We ran ωB97M-V/SMD//B3LYP-D4 with no outer waters on aqueous [Ce(C3H2O4)2(H2O)4] (square antiprismatic, singlet, ligand bound by 4 carboxyl O; ligand, in any protonation state: malonate) and found that its q_IAO(Ce) is 1.39 e, its mean intrinsic atomic orbital charge per malonate ligand is -1.08 e, its average IAO charge per water ligand is 0.19 e and its q_IAO(most positive H) is 0.434 e.